HSE06 + spin-orbit coupling run on In0.125Al0.6875Ga0.1875N/gallium nitride interface, coherently strained to (10−10)-oriented ZnO finished: E_c(GaN) - E_c(In0.125Al0.6875Ga0.1875N) = -0.292 eV, calculated band gap E_g of GaN = 3.047 eV
HSE06 + spin-orbit coupling run on indium phosphide/ZnCdSe (Zn content 18.75%) interface, coherently strained to (110)-oriented InP (remark: this method failed a lab check: barrier for electrons) finished: E_c(Zn0.1875Cd0.8125Se) - E_c(InP) = -0.214 eV
HSE06 + spin-orbit coupling run on aluminum phosphide/AlGaP (Al content 56.25%) interface, coherently strained to (001)-oriented Al0.5625Ga0.4375P finished: E_c(Al0.5625Ga0.4375P) - E_c(AlP) = 0.264 eV, E_v(AlP) - E_v(Al0.5625Ga0.4375P) = -0.259 eV, calculated band gap E_g of AlP = 2.231 eV, calculated band gap E_g of Al0.5625Ga0.4375P = 2.235 eV
HSE06 + spin-orbit coupling run on InGaP (In content 50%)/InAlP (In content 62.5%) interface, coherently strained to (001)-oriented In0.5Ga0.5P finished: E_c(In0.625Al0.375P) - E_c(In0.5Ga0.5P) = 0.134 eV, E_v(In0.5Ga0.5P) - E_v(In0.625Al0.375P) = 0.130 eV, calculated band gap E_g of In0.5Ga0.5P = 1.936 eV, calculated band gap E_g of In0.625Al0.375P = 2.200 eV
HSE06 + spin-orbit coupling run on Al0.5Ga0.5As0.0625Sb0.9375/gallium antimonide interface, coherently strained to (001)-oriented Al0.8125Ga0.1875Sb finished: E_c(GaSb) - E_c(Al0.5Ga0.5As0.0625Sb0.9375) = -0.366 eV, E_v(Al0.5Ga0.5As0.0625Sb0.9375) - E_v(GaSb) = -0.259 eV, calculated band gap E_g of Al0.5Ga0.5As0.0625Sb0.9375 = 1.121 eV, calculated band gap E_g of GaSb = 0.496 eV
HSE06 + spin-orbit coupling run on gallium antimonide/In0.5Al0.5As0.5625Sb0.4375 interface, coherently strained to (001)-oriented GaSb finished: E_c(In0.5Al0.5As0.5625Sb0.4375) - E_c(GaSb) = -0.091 eV, E_v(GaSb) - E_v(In0.5Al0.5As0.5625Sb0.4375) = 0.492 eV, calculated band gap E_g of GaSb = 0.589 eV, calculated band gap E_g of In0.5Al0.5As0.5625Sb0.4375 = 0.990 eV
HSE06 + spin-orbit coupling run on germanium/AlGaAs (Al content 6.25%) interface, coherently strained to (110)-oriented GaAs (remark: this method failed a lab check: barrier for electrons) finished: E_c(Al0.0625Ga0.9375As) - E_c(Ge) = 0.038 eV
HSE06 + spin-orbit coupling run on indium arsenide/In0.4375Ga0.5625As0.25Sb0.75 interface, coherently strained to (001)-oriented GaSb finished: E_c(In0.4375Ga0.5625As0.25Sb0.75) - E_c(InAs) = 0.555 eV, E_v(InAs) - E_v(In0.4375Ga0.5625As0.25Sb0.75) = -0.563 eV, calculated band gap E_g of InAs = 0.263 eV, calculated band gap E_g of In0.4375Ga0.5625As0.25Sb0.75 = 0.254 eV
HSE06 + spin-orbit coupling run on InGaN (In content 25%)/gallium nitride interface, coherently strained to (10−10)-oriented GaN finished: E_c(GaN) - E_c(In0.25Ga0.75N) = 0.589 eV, calculated band gap E_g of In0.25Ga0.75N = 2.429 eV, calculated band gap E_g of GaN = 3.222 eV
HSE06 + spin-orbit coupling run on GaN/In0.125Ga0.875N on GaN(10−10) finished: E_c(In0.125Ga0.875N) - E_c(GaN) = -0.308 eV, calculated band gap E_g of GaN = 3.222 eV, calculated band gap E_g of In0.125Ga0.875N = 2.769 eV
HSE06 + spin-orbit coupling run on gallium antimonide/InAsSb (Sb content 6.25%) interface, coherently strained to (001)-oriented GaSb finished: E_c(InAs0.9375Sb0.0625) - E_c(GaSb) = -0.877 eV, E_v(GaSb) - E_v(InAs0.9375Sb0.0625) = 0.496 eV, calculated band gap E_g of GaSb = 0.589 eV, calculated band gap E_g of InAs0.9375Sb0.0625 = 0.208 eV
HSE06 + spin-orbit coupling run on AlGaAs (Al content 68.75%)/gallium arsenide interface, coherently strained to (001)-oriented GaAs finished: E_c(GaAs) - E_c(Al0.6875Ga0.3125As) = -0.252 eV, E_v(Al0.6875Ga0.3125As) - E_v(GaAs) = -0.398 eV, calculated band gap E_g of Al0.6875Ga0.3125As = 1.954 eV, calculated band gap E_g of GaAs = 1.304 eV